DFT results

## sodium hexafluorophosphate (Fm-3m, cubic), +4.5% biaxial strain in the (001) plane
GW (G₀W₀@PBEsol) results
calculated VBM–CBM gap: 12.33 eV